Calculated properties

HSE06 gives an O vacancy with added N near the interface of GeO2 on Ge(001) (0.4 Å into the amorphous GeO2 from interface 1) (remark: one site in one model; not checked against measurements) a passivation reaction energy (negative if exothermic) exchanging atoms with N2 molecules (Fermi level at mid-gap of Ge) of 0.60 eV and a passivation reaction energy (negative if exothermic) from NH3, releasing 3/2 H2 (Fermi level at mid-gap of Ge) of 1.71 eV.
HSE06 predicts that an N-decorated As vacancy near the Al₂O₃ interface on the As-terminated GaAs(001) surface (depth 0.7 Å in the GaAs, upper As-terminated (001) face against Al₂O₃, interface 1) (remark: one site in one model; includes a wider rearrangement of the stack; the defect moves or rebonds away from this site; not checked against measurements) has a passivation reaction energy (negative if exothermic) exchanging atoms with N2 molecules (Fermi level at mid-gap of GaAs) of -1.62 eV and a passivation reaction energy (negative if exothermic) from NH3, releasing 3/2 H2 (Fermi level at mid-gap of GaAs) of -0.51 eV.
HISS predicts that V_O + N near the interface of a-HfO₂ on a-InGa₃Zn₂O₈ (1.0 Å into the a-HfO₂ from interface 1) (remark: one site in one model; includes a wider rearrangement of the stack; a lower structure may be missing; the defect moves or rebonds away from this site; not checked against measurements) has a passivation reaction energy (negative if exothermic) exchanging atoms with N2 molecules (Fermi level at mid-gap of amorphous InGa3Zn2O8) of -0.11 eV and a passivation reaction energy (negative if exothermic) from NH3, releasing 3/2 H2 (Fermi level at mid-gap of amorphous InGa3Zn2O8) of 1.12 eV.
HSE06 gives a regular Si-Si bond with added N near the interface of SiO2 on Si0.5Ge0.5(001) strained to Si (1.6 Å into the Si0.5Ge0.5 from interface 1) (remark: one site in one model; the defect moves or rebonds away from this site; not checked against measurements) a passivation reaction energy (negative if exothermic) exchanging atoms with N2 molecules (Fermi level at mid-gap of Si0.5Ge0.5) of -1.31 eV and a passivation reaction energy (negative if exothermic) from NH3, releasing 3/2 H2 (Fermi level at mid-gap of Si0.5Ge0.5) of -0.20 eV.